Calculated properties

formula  system  functional  remark  result
loss of one I atom from adsorbed SiBr2I2 to the surface, forming SiBr2I* and I*, on Si-terminated NbSi2(10-12)  -  rev-vdW-DF2  -  length of the breaking Si-I bond in the transition state 2.80 Å; transition-state imaginary-mode wavenumber with immobile slab atoms, sign dropped 22 cm-1; net adsorbate charge at the transition state from Bader analysis -0.32 e; ZPE(TS) − ZPE(reactant state) -0.02 eV
otherwise clean silicon (001)-(2×1) surface whose top atomic layer is germanium  reaction SnH2* → Sn* + H2(g) (elimination from an adsorbed fragment; the group's H leaves with one of its own H atoms) bridging neighbouring atoms of two dimers in one row (Ge and Ge), 2.36 nm² cell  r2SCAN+rVV10  the surface rearranged as it relaxed  zero-point-energy correction to the energy barrier from the initial state of the path -0.05 eV
reaction Ir(acac)* + O* → Ir(CH3C(O)CC(CH3)O)* + OH* on Ir(211)  acac: acetylacetonate  r2SCAN+rVV10//rev-vdW-DF2  the same calculation in rev-vdW-DF2 missed its lab check  transition-state energy relative to the separately adsorbed reactants 1.80 eV
free-standing TiO2 in the rutile structure (P42/mnm, (110) slab, thickness = 4 cation layers)  2×1 cell, with 2 HCl taken up on each face per 38 Å² cell  r2SCAN+rVV10  the same calculation in HSE06 missed its lab check; sensitive to the arrangement of H; the k-mesh can miss a band edge  ionisation potential from the bulk valence band maximum averaged over the two faces 7.47 eV
the gas-phase reaction ScCp2(NH2) → ScCp2 + NH2  -  PBE0-D3(BJ)  not checked against measurements  ΔH_diss(298 K) of the bond 376.1 kJ/mol; ΔS_rxn at 298 K and 1 bar 172 J/(mol K)
Pca2_1 Hf0.5Zr0.5O2 (001) slab in vacuum (6 cation layers)  polar axis c, Hf and Zr in alternate planes, with 1 × (O²⁻ added on the positive face and O²⁻ taken off on the negative face) per 26 Å² cell, faces named by its polarization as cut  PBEsol on r2SCAN+rVV10 geometries  not checked against measurements; the film left that phase as it relaxed, and what it became depends on the search  surface excess energy per unit area relative to the parent crystal, averaged over both sides 1.415 J m-2; ΔE_tot w.r.t. the bulk P21/c phase 444.9 meV per cation; ΔE_vac (P+ surface minus P− surface) 0.00 eV
amorphous HfO2 with 6.7 OH per nm², carrying the product of MoCl5 → MoCl4* + Cl*  reaction MoCl4* + H2 → MoHCl3* + HCl, 1.19 nm² cell  HSE06-D3(BJ)//r2SCAN+rVV10  not checked against measurements; one patch of a glass that a learned potential made  activation barrier from the adsorbed state 1.18 eV; apparent barrier (transition state vs. separated reactants) 1.12 eV; ΔE, separated reactants → adsorbed products 0.81 eV; reaction energy from the separated reactants to the separated products 1.29 eV; overall reaction energy, separated reactants to separated products (annealed surface) 1.04 eV; by-product desorption energy 0.47 eV
α-cristobalite SiO2 (101) with silanol number αOH = 4.9 nm⁻² (single silanols)  O atom (in C3H9OSi; bonded to C and Si; accepting an H bond from O) of the adsorbed product of the step O-SiMe3* + H2O2 → O-SiMe2(OMe)* + H2O (earlier: SiMe3(NMe2) binds at O-H and loses NMe2 as HNMe2), coverage 0.61 per nm²  r2SCAN+rVV10  the product may have lower forms  O-C bond distance 1.43 Å; O-Si bond distance 1.66 Å; H···acceptor distance of the hydrogen bond accepted from O 1.65 Å; vertical distance above the highest heavy atom of the adsorbate-free surface 1.6 Å
clean Ru(0001)  reaction Ru(cymene)(chd) → Ru(cymene)* + chd* (Ru(cymene)(chd) = (1,3-cyclohexadiene)(p-cymene)ruthenium) at a full inhibitor layer of acetic acid (bound by AcOH → C2H3O2* + ½ H2; 7.6 per nm²), 1.57 nm² cell  rev-vdW-DF2//r2SCAN+rVV10  not checked against measurements; a surface atom is drawn up, over an unknown barrier; from a constrained structure, not a true saddle; the inhibitors move aside, over an unknown barrier  apparent barrier (transition state vs. separated reactants) 6.69 eV; activation barrier from the adsorbed state 7.17 eV; transition-state energy difference between the inhibited and uninhibited surfaces (inhibited − uninhibited, each at its best site) 8.90 eV
loss of one H atom from adsorbed CH3CH(CH3)NH to the surface, forming CH3CH(CH3)N* and H*, on Si-terminated CoSi2(111)  -  r2SCAN+rVV10//rev-vdW-DF2  the same calculation in rev-vdW-DF2 missed its lab check  activation energy from the adsorbed reactant 1.59 eV
V_O + N near the interface of a-Al2O3 on bixbyite In2O3(001)  5.2 Å into the amorphous Al2O3 from interface 1  HSE06  one site in one model; a metastable level; includes a wider rearrangement of the stack; this method missed its lab check  position of the +1/0 defect level above the bixbyite In2O3 valence band maximum 1.99 eV
adsorbed ruthenium cluster of 5 atoms on single-layer MoS2  lowest form found, unreacted with the surface  GGA-PBEsol  the same calculation in r2SCAN+rVV10 missed its lab check  Eb = [n E_adatom/slab − E_cluster/slab − (n − 1) E_slab]/n 1.32 eV; energy required to detach a single atom from the cluster onto the bare surface as an isolated adatom 1.47 eV; ΔE per atom relative to bulk metal 2.69 eV; average energy per atom needed to remove all atoms of the cluster from the surface to vacuum as free atoms 5.08 eV
rutile TiO2 with 2 Ti replaced by Al and 1 oxygen vacancy in a supercell of 16 formula units  lowest arrangement found, (110) film clamped to the lattice of IrO2, space group Cm, the ideal rutile cell's axes a ≤ b, single domain at 0 K and fixed strain  r2SCAN+rVV10 with PBEsol's Born charges and ε∞  this method missed its lab check; the rutile cell can't hold a distortion that may lower it; for one orientation of the dopants; the cell is polar, so this may be a frozen ferroelectric's response; r2SCAN+rVV10 missed a lab check of how strain shifts anatase's soft mode; undoped rutile TiO2 comes out much too soft  induced polarization along the film normal at E = 1 MV/cm (softer bias polarity) 4.38 μC/cm2; stored energy density at an out-of-plane field of 1 MV/cm in the softer direction 2.19 J/cm³
o-ZrO2 (Pca2₁, polar)  (101) film at 0% biaxial strain  r²SCAN  not checked against measurements  mean static relative permittivity at constant strain 25.8; ε⊥ (static, normal to the film plane, fixed strain) 24.8; direction-averaged optical permittivity 5.04; static dielectric tensor component ε11 at fixed strain, with 1 along the long axis a 21.9; static dielectric constant along b at fixed strain 28.1; static relative permittivity εr along the polar c-axis at constant strain 27.6
aqueous [Ni(C6H5O7)(OH)(H2O)2]²⁻  octahedral, triplet, ligand bound by 1 alcohol OH and 2 carboxyl O, protonated at coordinated alcohol O; ligand, in any protonation state: citrate  B3LYP-D4/C-PCM with no outer waters  -  harmonic wavenumber of the highest-frequency mode 3829 cm-1
a-InGaZnO4 slab with 6.9 surface OH per nm²  HfCl4 adsorbed on a full inhibitor layer of aniline (bound by aniline + OH* → C6H6N* + H2O; 4.3 per nm²), less one molecule per cell,, 1.16 nm² cell, gas at 10 Pa  transition-state theory on optB88-vdW//r2SCAN+rVV10  not checked against measurements; one patch of a glass that a learned potential made; the slab has a lower form; with estimated vibrations  lg θeq for molecular adsorption at 250 °C, with no reactions considered -2.2